Computed values

We ran PBEsol+D3(BJ) on a neutral vacancy on the oxygen sublattice in BaSb2O6 (space group #162) (27-atom host supercell, chemical potentials taken from the elemental phases) (remark: doubtful: it includes the strain energy of another functional's geometry) and found that its E_form is 3.40 eV.

We ran PET-OMat-S (machine-learned potential) on the neutral selenium self-interstitial in TaWSSe3 (space group #156) (24-atom host supercell, chemical potentials taken from the elemental phases) (remark: doubtful: it includes the strain energy of another functional's geometry) and found that its E_form is 3.55 eV.

We ran r²SCAN+D4 on the neutral phosphorus self-interstitial in In4N3P (space group #215) (32-atom host supercell, chemical potentials taken from the elemental phases) and found that its E_form is 1.76 eV.

We ran PET-MAD-S 1.6 (machine-learned potential) on a neutral vacancy on the carbon sublattice (next to 3 Si and 1 Ta) in TaSiC2 (space group #156) (36-atom host supercell, chemical potentials taken from the elemental phases) and found that its E_form is 1.87 eV.

We ran MACE-MPA-0 (machine-learned potential) on a neutral vacancy on the oxygen sublattice (4-fold site) in sodalite-type Ca4Al6O13 (46-atom host supercell, chemical potentials taken from the elemental phases) and found that its E_form is 6.73 eV.

We ran DFT-PBE on a neutral vacancy on the carbon sublattice in Ti2InC MAX phase (32-atom host supercell, chemical potentials taken from the elemental phases) (remark: doubtful: it includes the strain energy of another functional's geometry) and found that its E_form is 3.35 eV.

When a neutral N vacancy (site 2 of 4) in Ge3N4 (space group P31c) (28-atom cell, N-rich) is calculated with optB88-vdW (remark: doubtful: it includes the strain energy of another functional's geometry), the E_form is 2.52 eV.

We ran PET-OMat-S+D3(BJ) (machine-learned potential) on a neutral vacancy on the tungsten sublattice (next to 6 Te) in WSeTe (space group #187) (24-atom host supercell, chemical potentials taken from the elemental phases) and found that its E_form is 1.94 eV.

We ran rVV10 on a neutral vacancy on the tellurium sublattice (next to 6 Bi) in lead bismuth telluride (Pb2Bi2Te5) (space group #164) (36-atom host supercell, chemical potentials taken from the elemental phases) (remark: doubtful) and found that its E_form is 1.85 eV.

We ran MACE-MPA-0 (machine-learned potential) on the neutral lithium interstitial in ordered Si0.5Sn0.5 (space group #216) (32-atom supercell, Si-rich conditions) and found that its E_form is -0.17 eV.

We ran DFT-PBEsol on a neutral vacancy on the oxygen sublattice in indium aluminum oxide (InAlO3) (space group #161) (40-atom host supercell, chemical potentials taken from the elemental phases) and found that its E_form is 4.84 eV.

We ran DFT-PBEsol on a neutral vacancy on the carbon sublattice in potassium palladium carbide (K2PdC2) (space group #164) (30-atom host supercell, chemical potentials taken from the elemental phases) (remark: doubtful: it includes the strain energy of another functional's geometry) and found that its E_form is 3.72 eV.